DFT results

SiFI3 on the Ni/Si-terminated (111) surface of NiSi by detailed balance with unit sticking on r2SCAN+rVV10//rev-vdW-DF2 (remark: the same calculation in rev-vdW-DF2 missed its lab check on binding energies) => log10 of the desorption rate constant in s⁻¹ (200 °C) 9.8, log10 of the desorption rate constant in s⁻¹ (300 °C) 11.0, log10 of the desorption rate constant in s⁻¹ (400 °C) 11.8
amorphous InGaZnO4 of low density (5.53 g/cm³), O atom (of those within 4 Å) whose 1s level changes most at an O vacancy (charge 0) by LAK ΔSCF on r2SCAN geometries (remark: not checked against measurements; a learned potential made the glass; some sites may ionize in a larger cell; some sites include a lasting rearrangement of the glass) => core-level O 1s binding-energy shift (relative to its element's mean in the defect-free film, mean over the 4 sites where it's bonded to 1 In and 2 Ga) 0.24 eV, core-level O 1s binding-energy shift (relative to its element's mean in the defect-free film, mean over the 7 sites where it's bonded to 1 In, 1 Ga and 1 Zn) -0.18 eV
gaseous HfCp2(OMe)2, name: bis(cyclopentadienyl)dimethoxohafnium by r2SCAN-D4//ωB97X-D3(BJ) (remark: not checked against measurements; more diffuse functions might bind the anion more; the ion is at best metastable) => adiabatic electron affinity -0.27 eV, anion vertical detachment energy 0.26 eV
amorphous In-Ga-Zn oxide (In:Ga:Zn = 2:1:2), O atom (bonded to 3 In; 3.17 Å from the defect) at an O vacancy (charge 0; the missing O was bonded to 2 In and 2 Zn; nearest metals Zn at 1.8 Å, In at 1.9 Å, Zn at 2.2 Å, In at 2.5 Å and In at 2.9 Å) by r2SCAN meta-GGA (remark: such values missed their lab check; a learned potential made the glass; it may ionize in a larger cell) => quadrupole coupling C_Q of ¹⁷O 4.70 MHz, field-gradient asymmetry η 0.24
perovskite cell of 4 SrTiO3 units with 1 of its strontium atoms replaced by barium, (001) film at -2% biaxial strain, space group Cmm2 by r2SCAN+rVV10 (remark: not checked against measurements; for one orientation of the dopants; its symmetry isn't settled) => strain energy relative to the stress-free cell 45.7 meV per formula unit, mean in-plane stress (positive if tensile) -6.6 GPa
methylated a-SiO2 (SiOCH model) with 2.8 Si-CH3 and 1.4 OH per nm², reaction OH* + PhPO3H2 → C6H6O3P* + H2O (PhPO3H2 = phenylphosphonic acid), 1.45 nm² slab cell, gas phase at 10 Pa by transition-state theory on rev-vdW-DF2//r2SCAN+rVV10 (remark: this method missed its lab check on sticking probabilities; one patch of a glass that a learned potential made; the slab may have a lower form) => Arrhenius activation energy of the reaction from the adsorbed state (250 °C) 1.80 eV, log10 of the rate constant of the reaction from the adsorbed state in s⁻¹ (250 °C) -4.2, log10 of the reaction probability per collision (250 °C) -11.6
GaAs (gallium arsenide) [F-43m], Al solute atom at an Ga lattice site, coherent TB on (111),, rotational twin, q = 0, referenced to the corresponding bulk site by PBEsol on rescaled r2SCAN geometries (VASP) (remark: not checked against measurements) => site energy (1.2 Å from the fault's middle towards the anion face, in hexagonal stacking) -0.002 eV, site energy (2.0 Å from the fault's middle towards the cation face, in cubic stacking) -0.010 eV
the gas-phase dissociative electron attachment e⁻ + Sn(NH2)4 → Sn(NH2)3⁻ + NH2 by ωB97M-V//ωB97X-D3(BJ) (remark: not checked against measurements) => thermochemical threshold energy at 0 K 1.14 eV
a-InGaZnO (In:Ga:Zn = 2:2:1), 11 non-hydroxyl O atoms (those within 4 Å of the defect) at interstitial H (charge -1; as a hydroxyl; nearest metals Ga at 2.3 Å, In at 2.5 Å, In at 2.7 Å, In at 2.9 Å and Zn at 3.2 Å) by r2SCAN meta-GGA (remark: not checked against measurements; a learned potential made the glass; metals trap two of the electrons, and in HSE06 such forms are almost never as stable as charge +1; without the cell's charged background, about 0.2 eV higher per unit of positive charge) => mean initial-state O 1s binding-energy shift (relative to the same atoms without the defect) -0.06 eV
SiCl4 adsorbed on a bare CoSi2(111) slab with a Si-Co-Si surface trilayer, 0.91 intact molecules per nm² by r2SCAN+rVV10 (remark: at best metastable, as a reacted form is lower in r2SCAN+rVV10) => deformation energy of the surface 0.00 eV, deformation energy of the adsorbate 0.00 eV, interaction energy of the deformed adsorbate and surface -0.41 eV, nonlocal dispersion term of the adsorption energy -0.31 eV, zero-point energy change on adsorption 0.01 eV, highest harmonic wavenumber of the adsorbate 615 cm-1
La7Ni3 intermetallic [P63mc], r²SCAN geometry by PBEsol + Boltzmann transport with a constant mean free path (remark: the same calculation in r2SCAN missed its lab check) => apparent carrier density from the size of the mean Hall coefficient at 295 K 1.76 ×10²² cm⁻³, Hall mobility at 295 K per nm of mean free path 1.20 cm²/(V s)
first intermediate in the aqueous cleavage of the Si-C bond of Si(OSiH3)(OH)2-CH3 (a cluster model of a low-k organosilicate) by water, 3 further explicit waters, in pure water, associative path; at this point: adduct by B3LYP-D4/C-PCM => Si-C distance (bond to the leaving group) 1.881 Å
the Σ13 (510)[001] symmetric tilt grain boundary in fcc Cu by RPBE (remark: the same calculation in r2SCAN missed its lab check) => grain boundary energy 0.770 J/m²
LaYbO3 [Pnma] by HSE06 on r2SCAN+rVV10 geometries (remark: 4f levels left out) => theoretical band gap 6.5 eV
freestanding (001)-oriented tetragonal HfO2 (P42/nmc) thin film with a thickness of 6 cation layers, H2O adsorbed on both surfaces at 1 per 25 Å² each, indexed to lattice parameters 3.6, 3.6 and 5.2 Å by r2SCAN on r2SCAN+rVV10 geometries (remark: the same calculation in r2SCAN+rVV10 missed its lab check; the film left that phase as it relaxed, and what it became depends on the search) => energy change from the bare film (per H2O taken up, negative if favorable) -2.187 eV
Σ21 (541)[-111] symmetric tilt grain boundary in bcc Ta by PBEsol with spin–orbit coupling + Landauer transport (remark: the same calculation in r2SCAN missed its lab check) => specific resistance 0.557 fΩ m², mean electron reflection probability 49.4 %, Landauer conductance per area 0.8874 ×10¹⁵ S/m²
diamond cubic Si [Fd-3m], interstitial Fe next to interstitial H, charge +1, spin 1, about Cs symmetry, nucleus: Si with 4 Si at 2.34 to 2.36 Å and 1 H at 2.41 Å, 4.63 Å from the atom with the most spin by PBEsol on HSE06 geometries (remark: the isotropic part lacks core polarization) => isotropic ²⁹Si hyperfine coupling a 6.70 MHz, axial ²⁹Si hyperfine coupling b (A∥ = a + 2b) 0.04 MHz
the reaction Ru(cymene)* + O* → Ru(cyclo[C(CH(CH3)2)CHCHC(CH2)CHCH])* + OH* on Ru(0001), cymene: p-cymene by harmonic transition-state theory on r2SCAN+rVV10//rev-vdW-DF2 (remark: the same calculation in rev-vdW-DF2 missed its lab check on barriers; no saddle, and the path may rise further) => log10 of the forward rate constant in s⁻¹ (200 °C, per site at unit coverages) -3.3, log10 of the forward rate constant in s⁻¹ (300 °C, per site at unit coverages) -0.5, log10 of the forward rate constant in s⁻¹ (400 °C, per site at unit coverages) 1.4, log10 of the backward rate constant in s⁻¹ (300 °C, per site at unit coverages) 0.3
cubic SrTiO3 [Pm-3m], Mo dopant on a Sr site, chemical potentials referenced to the elemental phases by rev-vdW-DF2 with HSE06 band edges (remark: not checked against measurements) => formation energy with Fermi level in mid gap 2.64 eV, most stable charge with Fermi level in mid gap 4 e
polar orthorhombic ZrO2 with Ce substituting for 6.25% of the cations, film orientation (001), biaxial strain -1%, one Zr30Ce2O64 SQS, switching path: uniform, polar ↔ spacer layer swap by DFT-LDA (remark: not checked against measurements) => switching barrier 26.1 meV per formula unit, energy of the reversed state relative to the start, with the dopants left in place 0.0 meV per formula unit, spontaneous polarization (half the charge switched along c) 55.5 μC/cm²
near-interface oxygen vacancy in a-Al2O3/a-InGaZn4O7, 0.7 Å from interface 1 in a-Al2O3, coordinated by 2 Al and 1 Zn, E_F at the a-InGaZn4O7 VBM, chemical potential referenced to O2 molecules by HSE06 hybrid DFT (remark: one site in one model; includes a wider rearrangement of the stack; not converged with the cell's size; a lower structure may be missing; not checked against measurements) => formation energy (charge +2) -0.83 eV
amorphous indium zinc oxide with an atomic In:Zn ratio of 1:5, O atom (bonded to 4 Zn; 2.86 Å from the defect) at interstitial H (charge -1; as H on metal; nearest metals Zn at 1.6 Å, Zn at 1.7 Å, Zn at 2.4 Å, Zn at 2.6 Å and Zn at 3.1 Å) by LAK on r2SCAN geometries (remark: such values missed their lab check; a learned potential made the glass; usually not the lowest form at this charge) => quadrupole coupling C_Q of ¹⁷O -2.57 MHz
BuPO3H2 adsorbed on bare Co(0001), 0.68 intact molecules per nm² by r2SCAN+rVV10 => deformation energy of the surface 0.09 eV, deformation energy of the adsorbate 0.33 eV, interaction energy of the deformed adsorbate and surface -2.17 eV, nonlocal dispersion term of the adsorption energy -0.63 eV
freestanding (001)-oriented ZrO2 thin film 6 cation layers thick, cut from the ferroelectric orthorhombic Pca2_1 phase, polar axis c, each side gains 2 HCl for every 27 Å² cell, face names follow the film's polarization when cut by PBEsol on r2SCAN+rVV10 geometries (remark: not checked against measurements; the film left that phase as it relaxed, and what it became depends on the search; sensitive to the arrangement of H) => vacuum level at the polarization's positive face minus that at its negative face -0.01 eV
isolated neutral Be–Br atom pair, lowest-energy state found, classical scattering from the repulsive branch, as a function of c.m. collision energy by scalar-relativistic r2SCAN (remark: not checked against measurements) => momentum-transfer cross section (at 100 eV) 2.19 Å², momentum-transfer cross section (at 300 eV) 1.11 Å², momentum-transfer cross section (at 1000 eV) 0.475 Å², momentum-transfer cross section (at 3000 eV) 0.181 Å²
C2H4 on CH3C-precovered Ir(111) (3.9 CH3C/nm²), slab cell with a surface area of 1.03 nm² by rev-vdW-DF2 => shortest bond from adsorbate C to surface Ir 2.14 Å, C-H bond length within the adsorbate 1.10 Å, C-C bond length within the adsorbate 1.50 Å
a-InGaZnO (In:Ga:Zn = 2:1:1), O atom (bonded to 1 In, 1 Ga and 1 Zn; 2.53 Å from the defect) at interstitial H (charge -1; as a hydroxyl; nearest metals Ga at 2.5 Å, Ga at 2.6 Å, In at 2.8 Å, Ga at 3.1 Å and Ga at 3.1 Å) by r2SCAN meta-GGA (remark: not checked against measurements; a learned potential made the glass; it may ionize in a larger cell; metals trap two of the electrons, and in HSE06 such forms are almost never as stable as charge +1; includes a lasting rearrangement of the glass; without the cell's charged background, about 0.2 eV higher per unit of positive charge; with the core hole its sign may differ) => initial-state O 1s binding-energy shift (relative to its element's mean in the defect-free film) -0.06 eV, initial-state O 1s binding-energy shift (relative to the same atom without the defect) -0.02 eV
amorphous MoO3 with 4.1 OH per nm² (a model of molybdenum's native oxide), reaction O-H* + HfCp2Cl2 → O-Hf(C5H5)Cl2* + CpH (HfCp2Cl2 = dichlorobis(cyclopentadienyl)hafnium), 1.46 nm² cell, gas at 10 Pa by transition-state theory on r2SCAN+rVV10 (remark: this method missed its lab check on sticking probabilities; an upper limit; from a constrained structure, not a true saddle; includes a surface proton's move; one patch of a glass that a learned potential made; with estimated vibrations) => log10 of the net rate per site in s⁻¹, ignoring competing reactions (150 °C) -3.5, log10 of the net rate per site in s⁻¹, ignoring competing reactions (250 °C) -3.1, log10 of the net rate per site in s⁻¹, ignoring competing reactions (350 °C) -2.8, log10 of the net rate per site in s⁻¹, ignoring competing reactions (450 °C) -2.6
a single Cu adatom on bare AlN(10-10) by transition-state theory on PBEsol with r2SCAN+rVV10's prefactor (remark: the same calculation in r2SCAN+rVV10 missed its lab check on barriers) => rate per path of hopping in the easiest direction (25 °C) 39000 s⁻¹, rate per path of hopping in the easiest direction (100 °C) 1.6e+06 s⁻¹, rate per path of hopping in the easiest direction (250 °C) 1.1e+08 s⁻¹, rate per path of hopping in the easiest direction (400 °C) 1.2e+09 s⁻¹
Se_Sn in free-standing monolayer 1T-SnSe2 by dielectric-dependent range-separated hybrid r2SCAN (remark: the defect holds the carrier little better than the perfect sheet does; an unsure charge correction; a charge is only barely stable; such values missed their lab check) => transition level above valence band (+2/0) 0.34 eV, transition level below conduction band (+2/0) 2.02 eV, transition level relative to the vacuum level (+2/0) -6.70 eV
SiF(CH3)2(a) → Si(CH3)2(a) + F(a) on the Mo(110) facet by rev-vdW-DF2 (remark: this method missed its lab check) => activation barrier from the adsorbed reactant 0.51 eV
gaseous GaOBr, name: bromooxogallium by CCSD(T)//ωB97X-D3(BJ) (remark: not checked against measurements) => vertical ionization energy 10.33 eV, adiabatic ionization energy 10.10 eV, vertical electron affinity 0.82 eV, adiabatic electron affinity 1.78 eV, anion vertical detachment energy 2.79 eV